Simulation summary

Ba<sub>4</sub>Zn<sub>6</sub>AlTlSn<sub>8</sub> (space group #121) was studied in r²SCAN (remark: doubtful), where its mean density of states in a window of roughly ±0.4 eV centred on E<sub>F</sub> equals 0.241 states/eV per atom.
Within rigid-ion Morse (force field), TiSn<sub>3</sub>O<sub>8</sub> (space group #71) (-1% biaxial strain in the (001) plane) is found to have a volume per atom of 11.4 A^3/atom.
La<sub>6</sub>Co<sub>2</sub>Pt (space group #162) (on the lattice of La6Co2Ni) was studied in HSE, where its calculated bandgap equals 0.00 eV.
SrCa<sub>3</sub>Ti<sub>4</sub>O<sub>12</sub> (space group #38) was studied in r²SCAN, where its calculated minimum direct band gap equals 2.590 eV.
Within rev-vdW-DF2, Hf<sub>3</sub>Ru<sub>4</sub>Al (space group #166) (remark: doubtful: it includes the strain energy of another functional's geometry) is found to have a formation enthalpy of -0.78 eV/atom.
Within MACE-MPA-0 (machine-learned potential), BaAu<sub>2</sub>Si (space group #194) is found to have a formation enthalpy of -0.43 eV/atom.
Ta<sub>5</sub>Rh (space group #65) (+2% uniaxial strain along [100]) was studied in GGA-PBEsol, where its volume per atom equals 16.9 A^3/atom.
In<sub>4</sub>Al<sub>3</sub>NAs<sub>6</sub> (space group #160) (+3% biaxial strain in the (0001) plane) was studied in GGA-PBEsol, where its volume per atom equals 25.0 A^3/atom.
Within GGA-PBEsol, Re5Ga (space group Cmmm) is found to have a B<sub>0</sub> of 322 GPa.
Within GGA-PBEsol, orthorhombic Cu<sub>2</sub>GeSe<sub>3</sub> is found to have a mean density of states in a window of roughly ±0.2 eV centred on E<sub>F</sub> of 0.156 states/eV per atom.
Within SevenNet-0 (machine-learned potential), Ac2SH4 (space group R-3m) is found to have a lowest q = 0 optical phonon frequency ν<sub>opt</sub> (minus sign if imaginary) of 55.15 cm^-1.
Within evGW@r2SCAN, Al<sub>6</sub>P<sub>3</sub>AsSb<sub>2</sub> (space group #156) (on the lattice of Ga6P3AsSb2) is found to have a calculated bandgap of 1.14 eV.
Li<sub>5</sub>PTe (space group #123) was studied in MS2, where its formation enthalpy equals -0.82 eV/atom.
Zr<sub>3</sub>TiNb<sub>2</sub>Ge<sub>4</sub> (space group #38) (+2.25% shear strain between [001] and [010]) was studied in HSE, where its mean density of states in a window of roughly ±0.2 eV centred on E<sub>F</sub> equals 0.350 states/eV per atom, its strain energy equals 2.805 meV/atom and its shearing stress (τ) equals 2.243 GPa.
SiC (space group #156) (+2% biaxial strain in the (11-20) plane) was studied in DFT-LDA, where its hole eff. mass (directional harmonic avg.) equals 0.620 m₀. Measurements on unstrained SiC (4H, P63mc) find a hole mass of 1 m_e (300 K).
C<sub>6</sub>H<sub>4</sub>FNO (space group #4) was studied in CAM-B3LYP, where its calculated minimum direct band gap equals 5.584 eV.